Computed values

At the PBEsol level, NaLiZnPbSe4 in Pc shows a mean electron effective mass of 0.21 m_e.
At the HISS level, Mg$_3$ZnS$_3$Te in Pm shows a mean electron effective mass of 0.25 m_e.
At the HSE06 level, RbVOBrCl$_3$ in P1 (remark: doubtful) shows a mean electron effective mass of 3.90 m_e.
At the PBEsol level, ScAl2N3 in I-4m2 shows a mean electron effective mass of 0.46 m_e.
According to r²SCAN, Sc3InBN5 in Imm2 has a mean electron effective mass of 1.56 m_e.
According to TM, Sr$_2$SiF$_8$ in C2/m has a mean electron effective mass of 0.56 m_e.
According to BEEF-vdW, Pb$_2$Sn$_2$HgTe$_5$ in Cm has a mean electron effective mass of 0.11 m_e.
According to HSE06, Rb$_2$K$_3$NaO$_2$Te in Pmm2 has a mean electron effective mass of 0.47 m_e.
At the HSE06+D3(BJ) level, Au$_4$S$_4$IBr$_3$ in P1 shows a mean electron effective mass of 0.40 m_e.
According to LDA, AsSeBr in P2$_1$/m has a mean electron effective mass of 0.21 m_e.
At the r2SCAN+D3(BJ)-ATM level, MgYNO in Pmc2$_1$ shows a mean electron effective mass of 0.33 m_e.
According to AM05, SrCaSc4O8 in F-43m has a mean electron effective mass of 0.87 m_e.